r²SCAN run on IrRu3V2 [P2/m, no. 10] finished: resistivity × MFP, worst axis = 16.3 ×10⁻¹⁶ Ω m²
r²SCAN run on La2Pt4InSi3 [P-4m2] finished: absorption cross section per particle volume (C_abs/V) for a small sphere immersed in water, 400 to 700 nm = 22 μm²/μm³, absorption cross section per particle volume (C_abs/V) for a small sphere immersed in water, 700 to 1350 nm = 7.2 μm²/μm³
r²SCAN run on InTiSc2 [Cmcm, no. 63] finished: elastic constant C44 = 32.8 GPa, elastic constant C55 = 49.7 GPa, elastic constant C66 = 41.4 GPa
HSE run on NpRbCl6 [P-31c, no. 163] finished: calculated band gap = 2.70 eV
r²SCAN run on GaSrRbF6 [P312, no. 149] finished: distance to the convex hull = 72 meV/atom, cohesive energy per atom = 4.54 eV atom⁻¹, crystal density = 3.46 g/cm3
r²SCAN run on Zn2Pt9Hf [P4/mmm, no. 123] finished: mean net atomic charge of Hf from Bader analysis = 2.00 e, mean net atomic charge of Pt from Bader analysis = -0.40 e, mean net atomic charge of Zn from Bader analysis = 0.78 e
r²SCAN run on SnPdK [C2/m, no. 12] finished: absorption cross section per particle volume (C_abs/V) for a small sphere immersed in water, 400 to 700 nm = 27 μm²/μm³, absorption cross section per particle volume (C_abs/V) for a small sphere immersed in water, 700 to 1350 nm = 5.5 μm²/μm³
r²SCAN+rVV10 run on Sn2UCuS5 [Cmc21, no. 36] finished: occupation n_3d per Cu atom = 9.6, band center ε_3d − E_VBM of occupied Cu states = -2.34 eV, occupation n_6d per U atom = 2.7, occupation n_5f per U atom = 2.8, band center ε_5f − E_VBM of occupied U states = -1.67 eV, occupation n_5s per Sn atom = 1.8